Task: estimate the r²SCAN result for monoclinic Ba2Ag2Cd2S5 (C2/m, No. 12).
Answer: formation energy -1.2 eV per atom